{"formula": "ordered Ga0.25Al0.75P0.5As0.5", "sg": "Cmm2, #35", "case": "Sn-for-Ga substitution, 1 of 4 replaced", "xc": "DFT (LDA)", "remark": "doubtful: it includes the strain energy of another functional's geometry", "substitution energy [eV]": 1.45}
{"formula": "FeTa2O6", "sg": "C2/m, #12", "case": "(010) facet, thickness t = 3.8 Å", "xc": "DFT-r2SCAN", "net spin moment [μB/atom]": 0.44}